Simulation summary

According to HSE06, Cs2Cu2ZrTe4 in C222, orthorhombic ((001) plane strained biaxially by -2.25%) has a theoretical band gap of 1.9 eV. According to BEEF-vdW, PdHgIn4 in P4/mmm, tetragonal has a near-Fermi-level density of states (DOS, window half-width ≈ 0.4 eV) of 0.355 states/eV per atom. According to MACE-MPA-0 (machine-learned potential), KBa2BiO5 in Immm, orthorhombic ((010) plane strained biaxially by -1%) has a total energy per atom referenced to zero strain of 1.835 meV atom⁻¹ and an average in-plane stress (tensile positive) of -1.497 GPa. At the PBEsol level, Na2CoSe2 in Ibam, orthorhombic (collinear up-up-down state) shows a theoretical band gap of 0.0 eV. According to PBEsol, TaMo2Si2C5 in P3m1, trigonal (remark: doubtful: two programs disagree under PBEsol) has an imaginary refractive index (589 nm) of 2.079. According to r²SCAN, Ni2CuSn in Amm2, orthorhombic (in the Ni2AgSn lattice) has a near-Fermi-level density of states (DOS, window half-width ≈ 0.2 eV) of 0.691 states/eV per atom. At the optPBE-vdW level, Lu3ScHfN4 in Cm, monoclinic (shear strain of +3% between the [010] and [100] directions) shows a near-Fermi-level density of states (DOS, window half-width ≈ 0.2 eV) of 0.318 states/eV per atom. According to r²SCAN, Ba4SbTe2I in P2, monoclinic (remark: doubtful) has an average electron effective mass of 0.38 mₑ.